1. I-4 ZnGa2S4(100) on F-43m AlSb(110): r2SCAN+rVV10 with HSE06 band edges valence band offset Ev(film) − Ev(substrate) -1.33 eV, conduction band offset Ec(film) − Ec(substrate) 0.69 eV
2. tetragonal CdZnTe2(100) [zincblende (110)] deposited on hexagonal SrCuAs(10-10): r2SCAN+rVV10 separation work 0.55 J m⁻², shortest interatomic distance across the interface 2.52 Å, interfacial dipole shift 0.32 eV
3. BiRe/HfSiO4 interface: r2SCAN (remark: a learned potential made the glass) separated-electrode WF 3.964 eV, ideal work of separation with unrelaxed surfaces 0.117 J m⁻²
4. TaC/GaN(000-1) contact: r2SCAN with HSE06 band edges (remark: this method failed its lab check) Schottky barrier height for electrons 0.84 eV, Schottky barrier height for holes 2.32 eV
5. NiAl(110) on Na2O(111) (antifluorite structure): r2SCAN+rVV10 (remark: this method failed its lab check) ideal work of separation (W_sep) 0.49 J m⁻², min(W_sep, 2γ_metal) 0.49 J m⁻², contact angle θ 139 degrees
6. interface between Co(0001) and wolframite-type MgWO4(010): r2SCAN+rVV10 with HSE06 band edges Schottky barrier height for electrons 0.75 eV
7. cubic La2Hf2O7(110) deposited on cubic Pd(110): r2SCAN+rVV10 (remark: this method missed its lab check) out-of-plane static dielectric constant of the film material (bulk value) 24.9, clamped-ion bulk permittivity of the film material in the film thickness direction 4.33
8. interface between Ni(111) and orthorhombic perovskite-type LaGaO3(120): r2SCAN+rVV10 (remark: the interface didn't stay intact; this method failed a lab check: a work of adhesion's change between two substrates) ideal work of separation (W_sep) 1.48 J m⁻², min(W_sep, 2γ_metal) 1.48 J m⁻², contact angle θ 114 degrees